cubic molybdenum (Mo) [Im3̄m], W_Mo-C_i pair, cell with 108 lattice sites, defect–defect distance 3.54 Å, 2 bridging host atoms, C 6-fold coordinated to Mo; r²SCAN; change in the relaxation volume on pairing: 0.0 Å³; largest displacement of a host atom: 0.37 Å; Bader charge of W: -0.16 e; shortest W-Mo distance: 2.72 Å; displacement of W off the lattice site: 0.02 Å; Bader charge of C: -1.49 e